DFT results

When CaYCuSi (calcium yttrium copper silicide) in F-43m, cubic is calculated with PET-OMat-S (machine-learned potential), the heat of formation is -0.36 eV atom⁻¹.
We ran rVV10 on Al3Ga5Se7Te in P3m1, trigonal and found that its arithmetic mean of the Voigt and Reuss shear moduli is 17.05 GPa, its Hill-averaged Young's modulus is 43.14 GPa, its elastic stiffness coefficient c11 is 84.24 GPa, its elastic stiffness coefficient c12 is 23.49 GPa and its elastic stiffness coefficient c13 is 11.89 GPa.
When Ba2SrMg2As4 (barium strontium magnesium arsenide) in C2/m, monoclinic is calculated with r2SCANh, the enthalpy of mixing ΔH_mix from the C2/m end members Ba3Mg2As4 and Sr3Mg2As4 is -14.36 meV per atom.
When HNa2P in I4mm, tetragonal is calculated with PBEsol, the hole effective mass (harmonic mean over directions) is 0.474 mₑ, the arithmetic mean of the Voigt and Reuss shear moduli is 12.42 GPa, the Hill-averaged Young's modulus is 31.44 GPa, the elastic stiffness coefficient c11 is 51.90 GPa and the elastic stiffness coefficient c12 is 8.88 GPa.